Simulation summary

Task: estimate the r²SCAN+rVV10 result for the reaction SiH4 → SiH3* + H* (dissociative adsorption) on bare α-Al2O3(0001) (A_cell = 1.37 nm²) (remark: other bonds change too).
Answer: ΔE_ZPE for the forward barrier from the adsorbed state 0.01 eV, ΔZPE (separated reactants → transition state) 0.08 eV and ZPE contribution to the product energy relative to the separated reactants 0.03 eV

Q: What does RPBE//rev-vdW-DF2 give for CH3CH2O adsorbed on Ru(0001) precovered with 1.3 hfac per nm² (1.59 nm² cell, hfac: hexafluoroacetylacetonate) (remark: the same calculation in rev-vdW-DF2 missed its lab check on clean surfaces; the clean surface's cell may differ in width)?
A: The ΔE_ads relative to the clean surface (positive = weaker adsorption) is -0.18 eV.